Na2CuAg3Cl6 in C2 by DFT (r2SCAN) (remark: doubtful) -> mean electronic relative permittivity 3.139, long-wavelength refractive index (mean over directions) 1.772
CsAcSeTe in R3m by r2SCAN+D3(BJ) -> mean electronic relative permittivity 4.782, long-wavelength refractive index (mean over directions) 2.187, birefringence (extraordinary less ordinary index) -0.203
Y4Si3GeO14 in Pm by DFT (PBEsol) -> mean electronic relative permittivity 3.420, long-wavelength refractive index (mean over directions) 1.849
In2ScAl2N5 in R3m, using the In2GaAl2N5 cell parameters by DFT (PBEsol) (remark: doubtful) -> mean electronic relative permittivity 6.261, long-wavelength refractive index (mean over directions) 2.502
cubic potassium tantalate by DFT (LDA) -> mean electronic relative permittivity 5.503, long-wavelength refractive index (mean over directions) 2.346, birefringence (extraordinary less ordinary index) 0.000 [observed: electronic permittivity = 4.592, refractive index = 2.24 (cubic perovskite, at 633 nm, 298 K)]
InAlMo2O8 in P-3m1, biaxially strained by -0.5% in the (0001) plane by DFT (PBEsol) -> mean electronic relative permittivity 3.692, long-wavelength refractive index (mean over directions) 1.921, birefringence (extraordinary less ordinary index) -0.093
Cs2BaSrAsSb in Pmm2 by DFT (r2SCAN) -> mean electronic relative permittivity 5.689, long-wavelength refractive index (mean over directions) 2.385
Rb2KTcO4 in I-4, external pressure of 7.5 GPa by DFT (PBEsol) (remark: doubtful) -> mean electronic relative permittivity 3.745, long-wavelength refractive index (mean over directions) 1.935
CaSn2Se3 in Immm by r2SCAN+D3(BJ) (remark: doubtful) -> mean electronic relative permittivity 15.80, long-wavelength refractive index (mean over directions) 3.975
BaVSbO6 in P312 by DFT (PBEsol) -> mean electronic relative permittivity 4.780, long-wavelength refractive index (mean over directions) 2.186
NaRhSe2 in R-3m, using the NaRhS2 cell parameters by DFT (r2SCAN) (remark: doubtful) -> mean electronic relative permittivity 11.90, long-wavelength refractive index (mean over directions) 3.450
Ra4AsP3H4 in R3m by r2SCAN+D3(BJ) (remark: doubtful) -> mean electronic relative permittivity 5.666, long-wavelength refractive index (mean over directions) 2.380
YTlSSe in P-6m2 by N12 -> mean electronic relative permittivity 7.443, long-wavelength refractive index (mean over directions) 2.728, birefringence (extraordinary less ordinary index) 0.114
Al5P2As3 in C2 by DFT (r2SCAN) -> mean electronic relative permittivity 7.862, long-wavelength refractive index (mean over directions) 2.804
SrCaMgAsSb in Cmc21 by DFT (PBEsol) (remark: doubtful) -> mean electronic relative permittivity 9.957, long-wavelength refractive index (mean over directions) 3.155
Al2Te2S in P1 by r2SCAN+D3(BJ) -> mean electronic relative permittivity 6.562, long-wavelength refractive index (mean over directions) 2.562